Computed values

Nb₂SSeTe₂ (space group P3m1), ordered P3m1 structure with 10% unlike-atom pairs / PET-OMAD-S (machine-learned potential) (remark: doubtful: it includes the strain energy of another functional's geometry) / energy relative to the P3m1 order with 0% unlike pairs: 1.340 meV/atom
V₃WSi₂C₆ (space group P3m1), ordered P3m1 structure with 17% unlike-atom pairs / r2SCAN (remark: doubtful: it includes the strain energy of another functional's geometry) / energy relative to the P3m1 order with 0% unlike pairs: -11.57 meV/atom
Rb2SnPbAsBi (space group Pm) / HSE06 / energy relative to the P3m1 order with 0% unlike pairs: -0.436 meV/atom
WMo2S2Se2Te2 (space group P3m1), P3m1 order with 8% unlike pairs / HSE06 (remark: doubtful: it includes the strain energy of another functional's geometry) / energy relative to the P3m1 order with 0% unlike pairs: -1.229 meV/atom
Ta3NbW2C3 (space group P3m1), P3m1 order with 25% unlike pairs / RPA@r2SCAN / energy relative to the P3m1 order with 0% unlike pairs: -19.64 meV/atom
W3S2Se2Te2 (space group P3m1), P3m1 order with 8% unlike pairs / LDA (remark: doubtful: it includes the strain energy of another functional's geometry) / energy relative to the P3m1 order with 0% unlike pairs: -10.92 meV/atom